Simulation summary

CuZn2AlS4 (Pmn2_1, no. 31) was studied in r2SCAN meta-GGA, where its net spin moment equals 0.00 μ_B/atom.